4H-SiC with aluminum doping of 10^19.35 cm⁻³ for a growth temperature of 1250 °C and an anion share of 1 / VASP (PBEsol with hybrid band edges) / log10 of the hole concentration in cm⁻³: 16.82 / log10 of the compensating charge density in cm⁻³: 16.83 / supersaturation (μ − μ_sat): 0.364 eV